## hydroxylated m-ZrO2 (-111) facet with 4.5 bridging OH groups per nm², ordered monolayer of the silanetriol C6H8O3Si (O-H* + R-Si(OH)3 → O-Si(OH)2R* + H2O, R = phenyl), grafting density 2.25 molecules/nm², 1 per simulation cell
rev-vdW-DF2 results
remark: this kind of calculation missed its lab check; the silanes aren't cross-linked; protons moved, so the layer isn't quite the equation's product; includes a rearrangement of the surface
SAM thickness (uncoated surface's top atom to molecules' top atom, H atoms excluded): 4.1 Å

## Ge(100)-(2×1) with every dimer capped by one OH and one H, the OH groups aligned on one side of the row, N atom (in C11H24HfN3; bonded to H, 2 C and Hf; donating an H bond to O) of reacted HfCp(NMe2)3 (turned into C11H24HfN3 (with H from the slab, on O)), surface concentration Γ = 0.78 nm⁻²
r²SCAN on r²SCAN+rVV10 geometries results
remark: other products may be lower
ground-state Bader charge of N: -1.17 e
Bader atomic charge q(N) in the core-hole final state, hole charge counted: -1.20 e
change in adsorbate Bader electron population from the ground state to the core-hole state (overestimates electron transfer): 0.11